formula & symmetry & system & functional & remark & result \\
\hline
Mo2S2SeTe & P3m1 & - & rVV10 & - & lowest q = 0 optical phonon frequency ν$_{opt}$ (minus sign if imaginary) 23.53 cm-1 \\
Ag$_{4}$Zn & Immm, orthorhombic & - & GGA-PBEsol & - & lowest q = 0 optical phonon frequency ν$_{opt}$ (minus sign if imaginary) 49.99 cm-1 \\
ordered Al$_{0.5}$In$_{0.5}$GaS$_{2}$Se & P1, triclinic & +1.6% uniaxial strain along [010] & HSE & - & lowest q = 0 optical phonon frequency ν$_{opt}$ (minus sign if imaginary) 45.91 cm-1 \\
MoAgNi$_{2}$ & Pmm2, orthorhombic & - & MACE-MPA-0 (machine-learned potential) & - & lowest q = 0 optical phonon frequency ν$_{opt}$ (minus sign if imaginary) 62.96 cm-1 \\
IrPt$_{4}$ & I4/m, tetragonal & -2% uniaxial strain along [110] & MACE-MPA-0 (machine-learned potential) & - & lowest q = 0 optical phonon frequency ν$_{opt}$ (minus sign if imaginary) 89.53 cm-1 \\
CsI$_{2}$ & C2/m, monoclinic & +4.5% shear strain between [010] and [100] & MACE-MPA-0+D3(BJ) (machine-learned potential) & - & lowest q = 0 optical phonon frequency ν$_{opt}$ (minus sign if imaginary) 17.92 cm-1 \\
CoFeO$_{3}$ & R3c, rhombohedral & on the lattice of TiFeO3 & GGA-PBEsol & - & lowest q = 0 optical phonon frequency ν$_{opt}$ (minus sign if imaginary) 162.1 cm-1 \\
K$_{3}$H$_{2}$F & I4/mmm, tetragonal & - & SevenNet-0 (machine-learned potential) & - & lowest q = 0 optical phonon frequency ν$_{opt}$ (minus sign if imaginary) 69.70 cm-1 \\
Ti$_{4}$Pt$_{4}$PbSi$_{3}$ & I$\bar{4}$2m, tetragonal & - & GGA-PBEsol & - & lowest q = 0 optical phonon frequency ν$_{opt}$ (minus sign if imaginary) 93.46 cm-1 \\
ReVB$_{2}$ & Amm2, orthorhombic & - & HSEsol & - & lowest q = 0 optical phonon frequency ν$_{opt}$ (minus sign if imaginary) 244.8 cm-1 \\
Ca$_{2}$MgGa$_{3}$ & R$\bar{3}$m, rhombohedral & - & PET-MAD-S 1.6 (machine-learned potential) & - & lowest q = 0 optical phonon frequency ν$_{opt}$ (minus sign if imaginary) 71.83 cm-1 \\
ScGa4AlN6 & P3m1 & - & r²SCAN & - & lowest q = 0 optical phonon frequency ν$_{opt}$ (minus sign if imaginary) 68.58 cm-1; average high-frequency dielectric constant 5.420; orientationally averaged refractive index in the long-wavelength limit 2.328; birefringence Δn (n$_{e}$ − n$_{o}$) -0.007 \\
BaHfP2O8 & P-3m1 & - & MACE-MPA-0 (machine-learned potential) & - & lowest q = 0 optical phonon frequency ν$_{opt}$ (minus sign if imaginary) -39.53 cm-1 \\
Mg5Ag3 & Cmmm & - & GGA-PBEsol & - & lowest q = 0 optical phonon frequency ν$_{opt}$ (minus sign if imaginary) 38.42 cm-1; electron-phonon coupling constant λ 0.237; mean free path l$_{e}$ of conduction electrons at 300 K 22.96 nm \\
ordered Al$_{1.5}$Ga$_{0.5}$S$_{1.5}$Se$_{1.5}$ & R3, rhombohedral & - & SevenNet-l3i5 (machine-learned potential) & - & lowest q = 0 optical phonon frequency ν$_{opt}$ (minus sign if imaginary) 91.05 cm-1 \\
Zr$_{2}$TaRu$_{6}$Al$_{3}$ & Cmmm, orthorhombic & - & GGA-PBEsol & - & lowest q = 0 optical phonon frequency ν$_{opt}$ (minus sign if imaginary) 108.7 cm-1 \\
Zn2SSe & P-4m2 & - & r²SCAN & - & lowest q = 0 optical phonon frequency ν$_{opt}$ (minus sign if imaginary) 64.23 cm-1 \\
Ti$_{2}$CuAl$_{3}$ & R$\bar{3}$m, rhombohedral & +0.75% biaxial strain in the (11-20) plane & EAM (force field) & doubtful: it relaxed to a cell whose proportions differ from the given one's by over 8% & lowest q = 0 optical phonon frequency ν$_{opt}$ (minus sign if imaginary) -49.50 cm-1 \\
beta-InSe & P63/mmc & +0.5% uniaxial strain along [11-20] & rVV10 & - & lowest q = 0 optical phonon frequency ν$_{opt}$ (minus sign if imaginary) 16.37 cm-1 \\
ordered Ba$_{0.5}$Ca$_{0.5}$Cu$_{2}$Si$_{2}$ & Cmmm, orthorhombic & on the lattice of BaCaAu4Si4 & GGA-PBEsol & - & lowest q = 0 optical phonon frequency ν$_{opt}$ (minus sign if imaginary) 36.32 cm-1 \\
Sc2ZnAl & P4/mmm & +1% biaxial strain in the (110) plane & r²SCAN & - & lowest q = 0 optical phonon frequency ν$_{opt}$ (minus sign if imaginary) 148.7 cm-1 \\
ordered LiIn$_{0.5}$Ga$_{0.5}$Se$_{2}$ & I$\bar{4}$, tetragonal & - & PET-OMat-S (machine-learned potential) & - & lowest q = 0 optical phonon frequency ν$_{opt}$ (minus sign if imaginary) 67.09 cm-1 \\
ordered Mg$_{0.25}$Hg$_{0.25}$Zn$_{0.5}$Se & P$\bar{4}$m2, tetragonal & - & HSE & - & lowest q = 0 optical phonon frequency ν$_{opt}$ (minus sign if imaginary) 32.33 cm-1 \\
MgNb$_{2}$Rh$_{3}$ & P4/mmm, tetragonal & - & HSE & - & lowest q = 0 optical phonon frequency ν$_{opt}$ (minus sign if imaginary) 84.28 cm-1 \\
SnGeSe4 & C2 & - & GGA-PBEsol & - & lowest q = 0 optical phonon frequency ν$_{opt}$ (minus sign if imaginary) 39.85 cm-1 \\
HfSnO$_{4}$ & I$\bar{4}$m2, tetragonal & +1.6% biaxial strain in the (110) plane & r²SCAN & - & lowest q = 0 optical phonon frequency ν$_{opt}$ (minus sign if imaginary) 128.8 cm-1; average κ$_{L}$ at 300 K 20.59 W/mK; phonon thermal conductivity κ$_{ph}$ in the plane normal to c at 300 K 24.82 W/mK; c-axis κ$_{lat}$ at 300 K 12.12 W/mK; orientation-averaged phonon thermal conductivity at 300 K for isotopically pure material 20.85 W/mK \\
HfZrSnS$_{6}$ & R3, rhombohedral & at 1 GPa & HSE06+D3(BJ) & - & lowest q = 0 optical phonon frequency ν$_{opt}$ (minus sign if imaginary) 53.24 cm-1 \\
ordered Zn$_{0.5}$Hg$_{0.5}$Te & P3m1, trigonal & -3% biaxial strain in the (11-20) plane & GGA-PBEsol & - & lowest q = 0 optical phonon frequency ν$_{opt}$ (minus sign if imaginary) 14.22 cm-1 \\
NiZnGa & P4$_{2}$/mmc, tetragonal & - & HSE & - & lowest q = 0 optical phonon frequency ν$_{opt}$ (minus sign if imaginary) 75.55 cm-1 \\
SrGeF$_{6}$ (strontium hexafluorogermanate) & Fm$\bar{3}$m, cubic & - & r²SCAN & - & lowest q = 0 optical phonon frequency ν$_{opt}$ (minus sign if imaginary) -29.27 cm-1; average high-frequency dielectric constant 1.792; orientationally averaged refractive index in the long-wavelength limit 1.339; birefringence Δn (n$_{e}$ − n$_{o}$) 0.000 \\
Ta$_{2}$NbWC$_{3}$ & R3m, rhombohedral & - & PET-OMat-S (machine-learned potential) & - & lowest q = 0 optical phonon frequency ν$_{opt}$ (minus sign if imaginary) 50.65 cm-1 \\
CdSnSe$_{2}$ & P4/mmm, tetragonal & on the lattice of CdHgSe2 & HSE & - & lowest q = 0 optical phonon frequency ν$_{opt}$ (minus sign if imaginary) 44.92 cm-1 \\